{"compound": "Pt5Se9Te", "space_group": "Cm", "method": "r2SCAN+D3(BJ)", "atomic volume [Å³ per atom]": 21.3}
{"compound": "ordered Co3Si1.5Ge0.5", "space_group": "Cm, monoclinic", "method": "MACE-MPA-0 (machine-learned potential)", "formation energy from the elements [eV/atom]": -0.30}